Si(100)-(2×1), with one H on each dimer atom, etch step (*Ge)(*Si)(*SiH)SiF + HF(g) + H2O(g) → (*Si)(*SiH)SiF2 + *GeH + H2O(g) (HF breaking the Si-Ge back bond, with H2O as the proton's relay; Ge in place of one of the site's Si neighbours), 1.18 nm² cell by r2SCAN+rVV10 (remark: the saddle covers only a later part of the step) -> lower bound on the imaginary frequency of the first-order saddle point 225 cm-1
amorphous phase of InGaZnO<sub>4</sub> (270 K/ps quench), O atom (bonded to 1 In and 2 Ga; 3.43 Å from the defect) at an O vacancy (charge +2; the missing O was bonded to 2 In and 1 Ga; nearest metals In at 2.6 Å, In at 2.6 Å, Zn at 2.8 Å, In at 2.9 Å and Ga at 3.1 Å) by r2SCAN (remark: not checked against measurements; a learned potential made the glass; without the cell's charged background, about 0.2 eV higher per unit of positive charge; with the core hole its sign may differ) -> initial-state O 1s binding energy relative to the average for oxygen in the defect-free film 0.72 eV, initial-state oxygen 1s core-electron binding energy minus that of the same atom without the defect 0.44 eV
bare amorphous HfO2, reaction [C6H7N]* + MoCl5 → [C6H7N]·MoCl5 at a full inhibitor layer of aniline (bound by aniline → C6H6N* + H*; 1.7 per nm²), 1.19 nm² cell by HSE06-D3(BJ)//r2SCAN+rVV10 (remark: not checked against measurements; one patch of a glass that a learned potential made) -> transition-state level, with the zero of energy at the separated reactants -1.30 eV, ΔE‡ (from the adsorbed state) 1.48 eV, ΔE<sub>rxn</sub> (separated reactants → separated products) 1.23 eV
alpha-quartz silica, iron interstitial defect (Fe<sub>i</sub>), N↑ − N↓ equivalent to 4 μB at q = 0 and 3 μB at q = -1 by HISS -> configuration-coordinate difference ΔQ between the q = 0 and q = -1 equilibrium geometries 9.62 amu^½ Å, maximum atomic displacement between charge states 0 and -1 1.20 Å
the reaction Ru(C6H6)(chd)* → Ru(cyclo[CCHCHCHCHCH])(chd)* + H* on Ru(0001) precovered with 1.3 chd per nm², 1.59 nm² cell, chd: 1,3-cyclohexadiene by RPBE//rev-vdW-DF2 (remark: the search may have missed a lower arrangement of the layer; any barrier to entering the layer is left out) -> TS energy vs. gas-phase reactant 1.29 eV